| crystal | symmetry | system | theory | calculated energy gap [eV] |
|---|---|---|---|---|
| MgMnZn6 | Amm2 | (010) surface, 12.4 Å film | AM05 | 0.00 |
| Sn<sub>3</sub>K<sub>2</sub>Te<sub>5</sub> | No. 12 | - | DFT-HSE06 | 0.32 |